First-principles data

## Ba2MgInZn2Ga4 (C222), (001) plane strained biaxially by -0.5%
r²SCAN+rVV10+SOC results
remark: doubtful
D(E) averaged from about 0.2 eV below to about 0.2 eV above E_F: 0.396 states/eV per atom

## W2SnP (tungsten tin phosphide) (P4mm)
DFT (LDA) results
enthalpy of formation: -0.02 eV atom⁻¹

## ordered TiIn0.5Al0.5 (P4/mmm)
DFT-PBEsol results
lowest zone-center optical phonon frequency (negative if imaginary): 116.2 cm⁻¹
phonon-induced electrical resistivity parallel to the basal plane at 300 K: 15.24 μΩ-cm
ρ_c (phonon-limited, 300 K): 80.36 μΩ-cm
total EPC strength λ: 0.322
electron MFP at 300 K: 5.694 nm

## ZrGeO4 (I41/a), at 10 GPa
DFT-PBEsol results
C33: 397.6 GPa
C44: 85.31 GPa
Poisson's ratio (Hill): 0.335
polycrystalline longitudinal sound velocity: 7.955 km/s
polycrystalline shear wave velocity: 3.964 km/s
θ_D from elastic constants: 615.0 K

## Ba3As3P3N8O6 (P1)
SevenNet-0 (machine-learned potential) results
enthalpy of formation: -1.24 eV atom⁻¹

## AuPS2 (Pm)
r²SCAN+D3(BJ) results
enthalpy of formation: -0.21 eV atom⁻¹

## InAlBP3 (P3m1)
DFT-PBEsol results
enthalpy of formation: -0.07 eV atom⁻¹

## In5Ga2As3P4 (R3m)
DFT-PBEsol results
modulus of rigidity (Hill average): 32.43 GPa
Young's modulus (Voigt–Reuss–Hill average): 83.31 GPa
C11: 112.0 GPa
C12: 42.54 GPa
C13: 36.13 GPa
C33: 126.0 GPa

## Sn2SSeTe2 (P3m1)
rVV10 results
average volume per atom: 28.9 Å³ per atom

## Nb8Al intermetallic (Fmmm)
DFT-PBEsol results
remark: without LO-TO splitting
highest Γ-point phonon frequency: 290 cm⁻¹

## HfZrPd2Cu2Al2 (P-4m2)
rev-vdW-DF2 results
D(E) averaged from about 0.2 eV below to about 0.2 eV above E_F: 0.417 states/eV per atom

## Tl2HSBr (P4mm), using the Tl2HSI cell parameters
DFT (LDA) results
remark: doubtful: differences from other cells or methods may come from unequal k-meshes, smearings or other settings
direction-averaged optical dielectric constant: 6.495

## Mg2ScCu intermetallic (I4/mmm)
DFT-HSE06 results
enthalpy of formation: -0.13 eV atom⁻¹

## Ta2Nb2CN (P3m1)
DFT-HSE06 results
average volume per atom: 13.6 Å³ per atom

## Te (Pm-3m), under 3 GPa
DFT-r2SCAN results
D(E) averaged from about 0.2 eV below to about 0.2 eV above E_F: 0.518 states/eV per atom
average band velocity magnitude at E_F: 16.58 10⁵ m/s
Drude plasma energy ħω_p averaged over directions: 11.10 eV
ρ × λ (directional average): 6.647 10⁻¹⁶ Ω m²

## Cs2O8IBr (I-4m2)
DFT (LDA) results
average volume per atom: 19.6 Å³ per atom